Computed values

Cl-covered m-HfO<sub>2</sub>(-111) (terminal: 2.3 nm⁻², bridging: 6.9 nm⁻²), reaction Cl* + Hf(MeCp)2Me(OMe) → Me* + Hf(MeCp)2Cl(OMe) (Hf(MeCp)2Me(OMe) = methoxo(methyl)bis(methylcyclopentadienyl)hafnium), cell footprint 1.31 nm² by rev-vdW-DF2//r2SCAN+rVV10 (remark: r2SCAN+rVV10 missed its lab check on barriers; includes the strain of a crowded layer) => E<sub>TS</sub> − E<sub>IS</sub>, with the adsorbed state as initial state (IS) 1.72 eV, E<sub>TS</sub> relative to the separated reactants 1.05 eV
amorphous SiO<sub>2</sub> carrying chemisorbed O-Co(C<sub>5</sub>H<sub>5</sub>)* (from CoCp2 + O-H*, CpH eliminated), 4.1 OH per nm², reaction Co(C5H5)* + H2 → CoH* + CpH, cell footprint 1.45 nm² by HSE06-D3(BJ)//r2SCAN+rVV10 (remark: not checked against measurements; one patch of a glass that a learned potential made; the precursor's own reaction is doubtful; the slab has a lower form) => E(adsorbed products) − E(separated reactants) 0.61 eV, overall reaction energy, separated reactants to separated products 1.88 eV, ΔE<sub>des</sub> (gaseous product) 1.27 eV
bare Ru(0001), tricarbonyl(trimethylenemethane)ruthenium adsorbed on a full inhibitor layer of butylsilane (bound by SiH3(nBu) → SiC4H10* + H2; 6.3 per nm²), less one molecule per cell,, 1.57 nm² cell by r2SCAN+rVV10 (remark: the reference layer relaxed to a lower form) => nearest-neighbour distance from the molecule's C to inhibitor H 2.68 angstrom, elevation of the precursor's Ru above the highest non-hydrogen atom of the undisturbed layer 2.9 angstrom, net Bader charge of the adsorbed molecule -0.01 e
clean Cu(111), reaction [C6H6N]* + SiH3(NSi2H6) → NSi2H6* + [C6H6N]SiH3 at a full inhibitor layer of aniline (bound by aniline → C6H6N* + ½ H2; 5.4 per nm²), less one molecule per cell,, A = 1.48 nm², P = 10 Pa by transition-state theory on r2SCAN+rVV10 (remark: not checked against measurements; a higher saddle may lie on the way; from a constrained structure, not a true saddle; the top may be a constrained point on the way into the layer; with estimated vibrations) => log₁₀ of the Arrhenius prefactor for the surface reaction starting from the adsorbed state, in s⁻¹, at 250 °C 12.1, lg(k/s⁻¹) for the reaction starting from the adsorbed state, 250 °C -3.9
clean W(110), bis(diethylamino)silane adsorbed on a full inhibitor layer of aniline (bound by aniline → C6H6N* + ½ H2; 2.7 per nm²), cell footprint 1.48 nm² by r2SCAN+rVV10 => nearest-neighbour distance from the molecule's Si to inhibitor H 2.86 angstrom, elevation of the precursor's Si above the highest non-hydrogen atom of the undisturbed layer 0.3 angstrom, net Bader charge of the adsorbed molecule 0.00 e
hydroxylated monoclinic ZrO2(-111), with 4.5 bridging OH per nm², carrying the product of O-H* + MoO2(acac)2 → O-MoO2(acac)* + Hacac, reaction MoO2(acac)* + H2 → (MoO2(acac)·H2)* (with its H-H bond parted), A = 1.33 nm², P = 10 Pa by transition-state theory on HSE06-D3(BJ)//r2SCAN+rVV10 (remark: not checked against measurements; a lower path may exist; with estimated vibrations) => lg(k/s⁻¹) for the reaction starting from the adsorbed state, 250 °C -3.1
clean TiN(100), H2 adsorbed on a full inhibitor layer of butanal (bound by butanal → C4H7O* + ½ H2; 5.6 per nm²), A = 1.78 nm², P = 10 Pa by transition-state theory on rev-vdW-DF2//r2SCAN+rVV10 (remark: r2SCAN+rVV10 missed its lab check on layers' densities and losses) => log10 of the equilibrium fractional coverage of the molecular (non-dissociated) precursor state at 250 °C, ignoring its reactions -10.4
Mo(110), with half a layer of O in threefold hollows (2×1), HfCl4 adsorbed on a full inhibitor layer of aniline (bound by aniline → C6H6N* + ½ H2; 3.9 per nm²), less one molecule per cell,, 1.82 nm² cell, gas at 10 Pa by transition-state theory on optB88-vdW//r2SCAN+rVV10 (remark: not checked against measurements; it binds more strongly between the inhibitors; rates may be too high at low temperature; with estimated vibrations) => log10 of the equilibrium fractional coverage of the molecular (non-dissociated) precursor state at 250 °C, ignoring its reactions -6.0